Calculated properties

DFT (r2SCAN) run on HfRh₃B [Pm3̄m, no. 221] finished: elastic shear modulus = 111 GPa, Young's modulus E = 289 GPa
band alignment in G0W0 (on r2SCAN's bands) run on GaSiO₃(001) surface [P2₁, no. 4] finished: G0W0 ionization potential of the most stable surface = 5.04 eV, one-shot GW electron affinity at the most stable facet = 2.77 eV
TASK run on Mg₂ZnTe₃ [Cc, no. 9] finished: calculated offset of the lowest direct gap above the band gap from the TASK meta-GGA = 0.00 eV
the study of doping limits (r2SCAN, against HSE06's band edges) run on TiTaSbO₆ [P1̄, no. 2] finished: n-type Fermi-level pinning position below the conduction band edge = 1.04 eV, p-type doping limit above the VBM = 2.06 eV
G0W0@r2SCAN run on Sr₃Al₂O₆ [P2₁/c, no. 14] finished: one-shot GW band gap = 5.67 eV [observed: Sr3Al2O6 (Pa-3): band gap = 6.3 eV]
DFT (r2SCAN) run on MgSnAsP [I212121] finished: density = 3.93 g/cm^3, decomposition energy (negative if stable) = 3 meV atom⁻¹, cohesive energy = 3.22 eV per atom
hybrid DFT (HSE06) run on Ag2HgSiS4 [I-42m] finished: calculated lowest direct bandgap = 1.70 eV, calculated E_gap with SO coupling = 1.53 eV
r2SCAN+rVV10 run on CuCdAlS₃ [C222₁, no. 20] finished: density = 4.09 g/cm^3, decomposition energy (negative if stable) = 19 meV atom⁻¹, cohesive energy = 3.96 eV per atom
r2SCAN+rVV10 run on Ca4As2S [I-42d] finished: heat of formation = -1.69 eV per atom
DFT (r2SCAN) run on Ti₃Co₄Ga [R3̄m, no. 166] finished: bulk modulus B0 = 174 GPa
DFT (r2SCAN) run on Li₅Mn₆O₁₂ [P1, no. 1] finished: cell volume per atom = 9.5 Å³/atom
DFT (r2SCAN) run on ScInS₃ [I4₁/amd, no. 141] finished: shallow-donor binding energy in the hydrogenic effective-mass approximation = 81.5 meV, effective donor Bohr radius aD = 6.52 Å, static relative permittivity εr screening a point charge = 13.0
DFT (r2SCAN) run on Ag₂InBSe₄(101) surface [I4̄, no. 82] finished: γ_surf = 0.26 J/m^2
DFT (r2SCAN) run on Ta3Ni4 [I4/mmm] finished: heat of formation = -0.27 eV per atom
r2SCAN+rVV10 run on SrPbGeO₄ [P2₁2₁2₁, no. 19] finished: density = 6.65 g/cm^3, decomposition energy (negative if stable) = -27 meV atom⁻¹, cohesive energy = 5.12 eV per atom
DFT (r2SCAN) run on Pt₉Ag₁₇Sn(112̄0) surface [R3m, no. 160] finished: workfunction = 4.48 eV
band alignment in G0W0 (on r2SCAN's bands) run on SbBO₃(001) surface [C2/c, no. 15] finished: G0W0 ionization potential = 7.84 eV, depth of the G0W0 quasiparticle conduction band edge below the vacuum level = 2.09 eV
DFT (r2SCAN) run on Sc₃Ni₂(101̄1) surface [R3̄, no. 148], NM calculation finished: workfunction = 3.41 eV
hybrid DFT (HSE06) run on YAg₃Te₃ [R3̄, no. 148] finished: calculated band gap = 1.77 eV
DFT (r2SCAN) run on Ti₂Mn₄Al₃(001) surface [I4/mmm, no. 139] finished: γ_surf = 1.40 J/m^2
hybrid DFT (HSE06) run on Ag₂CdSnTe₄ [I4̄2m, no. 121] finished: calculated band gap = 0.61 eV
DFT (r2SCAN) run on Y₂Zr₂N₃ [R3̄m, no. 166] finished: decomposition energy (negative if stable) = 53 meV atom⁻¹, cohesive energy = 6.51 eV per atom, DOS at EF = 0.50 per eV per atom
r2SCAN+rVV10 run on Ag₂BeSnTe₄ [I4̄2m, no. 121] finished: elastic shear modulus = 16 GPa, Young's modulus E = 43 GPa
DFT (r2SCAN) run on Fe₄Ni₃(012) surface [P1̄, no. 2] finished: γ_surf = 2.45 J/m^2